First-principles data

Calculations on a defect pair of boron replacing carbon and a silicon-on-carbon antisite in 4H-silicon carbide (4H polytype, charge 0, spin 1/2, on the quasi-cubic site of C and the quasi-cubic site of C, about C1 symmetry, nucleus: Si with 4 C at 1.88 to 1.89 Å, 4.78 Å from the atom with the most spin) with HSE06 yield an atomic spin population (Voronoi partitioning) of 0.010 electrons, a PAW-sphere s spin population of the atom of 0.001 electrons, a p contribution to the site's PAW-sphere spin magnetisation of 0.004 electrons and a d-orbital spin population in the atom's PAW sphere of 0.002 electrons. Calculations on Mg on Hf's site next to N on O's site in monoclinic HfO2 in P21/c (charge 0, spin 1/2, on the O site with 3 Hf at a mean 2.08 Å, about C1 symmetry, nucleus: Hf with 6 O at 2.09 to 2.19 Å and 1 N at 2.21 Å, 2.21 Å from the atom with the most spin) with PBEsol on HSE06 geometries yield an atomic spin population (Voronoi partitioning) of -0.003 electrons.